Q: What does r²SCAN give for InTi3C in #63?
A: The 3d orbital population per Ti atom (occupied states) is 2.8, the occupied Ti 3d band center relative to the Fermi level is -1.81 eV, the 5s orbital population per In atom (occupied states) is 1.2, the occupied In 5s band center relative to the Fermi level is -6.06 eV, the 5p orbital population per In atom (occupied states) is 2.6 and the occupied In 5p band center relative to the Fermi level is -2.31 eV.

Q: What does r2SCAN+rVV10 give for K2GeTe3 in P-1?
A: The 3p orbital population per K atom (occupied states) is 6.0, the normalized first moment of the occupied K 3p projected density of states about the VBM is -13.53 eV, the 4s orbital population per Ge atom (occupied states) is 1.4, the normalized first moment of the occupied Ge 4s projected density of states about the VBM is -8.90 eV, the 4p orbital population per Ge atom (occupied states) is 2.5 and the 5s orbital population per Te atom (occupied states) is 1.8.

Task: estimate the r²SCAN result for Y2Rh4Ga3Ge in P-4m2.
Answer: 4d orbital population per Y atom (occupied states) 1.8, occupied Y 4d band center relative to the Fermi level -2.67 eV, 4d orbital population per Rh atom (occupied states) 8.4, occupied Rh 4d band center relative to the Fermi level -2.64 eV, 4s orbital population per Ga atom (occupied states) 1.1 and occupied Ga 4s band center relative to the Fermi level -7.06 eV

Task: estimate the r2SCAN+rVV10 result for C26H20N6 in #2.
Answer: 2p orbital population per C atom (occupied states) 2.6, normalized first moment of the occupied C 2p projected density of states about the VBM -6.29 eV, 1s orbital population per H atom (occupied states) 0.6, normalized first moment of the occupied H 1s projected density of states about the VBM -7.39 eV, 2p orbital population per N atom (occupied states) 3.2 and normalized first moment of the occupied N 2p projected density of states about the VBM -5.05 eV

Task: estimate the r²SCAN result for Y3Ni2Cu4 in C2/m.
Answer: 4d orbital population per Y atom (occupied states) 2.2, occupied Y 4d band center relative to the Fermi level -2.44 eV, 3d orbital population per Ni atom (occupied states) 8.9, occupied Ni 3d band center relative to the Fermi level -1.65 eV, 3d orbital population per Cu atom (occupied states) 9.7 and occupied Cu 3d band center relative to the Fermi level -3.32 eV

Task: estimate the r²SCAN result for V12Ge3Sb in #47.
Answer: 5s orbital population per Sb atom (occupied states) 1.4, occupied Sb 5s band center relative to the Fermi level -10.99 eV, 5p orbital population per Sb atom (occupied states) 3.7 and occupied Sb 5p band center relative to the Fermi level -4.50 eV

Task: estimate the r²SCAN result for ZnCu6Mn in #12.
Answer: 3d orbital population per Mn atom (occupied states) 5.6, occupied Mn 3d band center relative to the Fermi level -3.25 eV, 3d orbital population per Cu atom (occupied states) 9.8, occupied Cu 3d band center relative to the Fermi level -3.24 eV, 3d orbital population per Zn atom (occupied states) 10 and occupied Zn 3d band center relative to the Fermi level -7.70 eV

Q: What does r²SCAN give for Ti2Lu2O5Se2 in #139?
A: The 5d orbital population per Lu atom (occupied states) is 1.5, the normalized first moment of the occupied Lu 5d projected density of states about the VBM is -3.55 eV, the 4f orbital population per Lu atom (occupied states) is 14, the normalized first moment of the occupied Lu 4f projected density of states about the VBM is -4.24 eV, the 3d orbital population per Ti atom (occupied states) is 2.0 and the normalized first moment of the occupied Ti 3d projected density of states about the VBM is -5.58 eV.

Q: What does r2SCAN+rVV10 give for rock-salt SrTe in Fm-3m?
A: The 5s orbital population per Te atom (occupied states) is 1.8, the normalized first moment of the occupied Te 5s projected density of states about the VBM is -9.72 eV, the 5p orbital population per Te atom (occupied states) is 5.4 and the normalized first moment of the occupied Te 5p projected density of states about the VBM is -1.30 eV.

Q: What does r²SCAN give for CaN6 in #70?
A: The 2p orbital population per N atom (occupied states) is 3.3 and the normalized first moment of the occupied N 2p projected density of states about the VBM is -4.36 eV.

Task: estimate the r²SCAN result for TcCs2H9 in #189.
Answer: 5p orbital population per Cs atom (occupied states) 6.0, normalized first moment of the occupied Cs 5p projected density of states about the VBM -6.48 eV, 4d orbital population per Tc atom (occupied states) 6.2, normalized first moment of the occupied Tc 4d projected density of states about the VBM -1.18 eV, 1s orbital population per H atom (occupied states) 1.2 and normalized first moment of the occupied H 1s projected density of states about the VBM -1.10 eV

Q: What does r2SCAN+U give for In2FeSbO7 in #74?
A: The 5s orbital population per Sb atom (occupied states) is 0.7, the normalized first moment of the occupied Sb 5s projected density of states about the VBM is -8.85 eV, the 5p orbital population per Sb atom (occupied states) is 1.0, the normalized first moment of the occupied Sb 5p projected density of states about the VBM is -5.49 eV, the 2p orbital population per O atom (occupied states) is 5.0 and the normalized first moment of the occupied O 2p projected density of states about the VBM is -3.24 eV.

Q: What does r²SCAN give for CrBi14O24 in #1?
A: The 2p orbital population per O atom (occupied states) is 5.0 and the normalized first moment of the occupied O 2p projected density of states about the VBM is -2.35 eV.

Task: estimate the r²SCAN result for NbPa3Na4N8 in #166.
Answer: 6d orbital population per Pa atom (occupied states) 1.9, normalized first moment of the occupied Pa 6d projected density of states about the VBM -3.03 eV, 5f orbital population per Pa atom (occupied states) 1.6, normalized first moment of the occupied Pa 5f projected density of states about the VBM -1.67 eV, 4d orbital population per Nb atom (occupied states) 3.0 and normalized first moment of the occupied Nb 4d projected density of states about the VBM -3.08 eV

Q: What does r2SCAN+U give for Sr3CoMn2O9 in C2/m?
A: The 3d orbital population per Co atom (occupied states) is 6.8, the occupied Co 3d band center relative to the Fermi level is -4.85 eV, the 3d orbital population per Mn atom (occupied states) is 4.8, the occupied Mn 3d band center relative to the Fermi level is -3.80 eV, the 2p orbital population per O atom (occupied states) is 5.1 and the occupied O 2p band center relative to the Fermi level is -2.34 eV.

Q: What does r²SCAN give for Pd4AuSe in C2/c?
A: The 4d orbital population per Pd atom (occupied states) is 9.3, the occupied Pd 4d band center relative to the Fermi level is -2.56 eV, the 5d orbital population per Au atom (occupied states) is 9.7, the occupied Au 5d band center relative to the Fermi level is -3.88 eV, the 4p orbital population per Se atom (occupied states) is 4.1 and the occupied Se 4p band center relative to the Fermi level is -5.30 eV.

Q: What does r²SCAN give for AlTi4Se4S4 in F-43m?
A: The 3p orbital population per Al atom (occupied states) is 1.6, the 3d orbital population per Ti atom (occupied states) is 2.7, the normalized first moment of the occupied Ti 3d projected density of states about the VBM is -2.82 eV, the 4p orbital population per Se atom (occupied states) is 4.7, the normalized first moment of the occupied Se 4p projected density of states about the VBM is -3.25 eV and the 3p orbital population per S atom (occupied states) is 4.5.

Task: estimate the r2SCAN+rVV10 result for SnBe2BaCl8 in #148.
Answer: 5p orbital population per Ba atom (occupied states) 6.0, normalized first moment of the occupied Ba 5p projected density of states about the VBM -11.94 eV, 5s orbital population per Sn atom (occupied states) 1.9, normalized first moment of the occupied Sn 5s projected density of states about the VBM -4.31 eV, 5p orbital population per Sn atom (occupied states) 1.2 and 3p orbital population per Cl atom (occupied states) 5.5

Task: estimate the r²SCAN result for Sc6AsSe5 in #12.
Answer: 4p orbital population per Se atom (occupied states) 4.8 and occupied Se 4p band center relative to the Fermi level -5.15 eV

Task: estimate the r2SCAN+rVV10 result for C36H36N2Si2 in #2.
Answer: 2p orbital population per C atom (occupied states) 2.9 and normalized first moment of the occupied C 2p projected density of states about the VBM -5.06 eV

Task: estimate the r2SCAN+rVV10 result for C13H14ClNO2S2 in P21.
Answer: 2p orbital population per N atom (occupied states) 3.1, normalized first moment of the occupied N 2p projected density of states about the VBM -5.75 eV, 3p orbital population per S atom (occupied states) 4.1, normalized first moment of the occupied S 3p projected density of states about the VBM -2.14 eV, 3p orbital population per Cl atom (occupied states) 5.1 and normalized first moment of the occupied Cl 3p projected density of states about the VBM -3.07 eV

Task: estimate the r²SCAN result for Ca2YIn3 in P4/mmm.
Answer: 4d orbital population per Y atom (occupied states) 2.1, occupied Y 4d band center relative to the Fermi level -1.98 eV, 5s orbital population per In atom (occupied states) 1.4, occupied In 5s band center relative to the Fermi level -5.48 eV, 5p orbital population per In atom (occupied states) 2.6 and occupied In 5p band center relative to the Fermi level -1.78 eV

Q: What does r²SCAN give for Bi2CmO4At in #123?
A: The 6s orbital population per Bi atom (occupied states) is 1.7, the normalized first moment of the occupied Bi 6s projected density of states about the VBM is -9.36 eV, the 6p orbital population per Bi atom (occupied states) is 1.5, the normalized first moment of the occupied Bi 6p projected density of states about the VBM is -4.22 eV, the per-atom curium 6d orbital population (occupied states) is 1.1 and the ε_6d − E_VBM (Cm, occupied states) is -3.85 eV.

Task: estimate the r2SCAN+rVV10 result for C13H13N4O7P in #2.
Answer: 2p orbital population per O atom (occupied states) 4.4, normalized first moment of the occupied O 2p projected density of states about the VBM -3.95 eV, 2p orbital population per N atom (occupied states) 2.5 and normalized first moment of the occupied N 2p projected density of states about the VBM -6.49 eV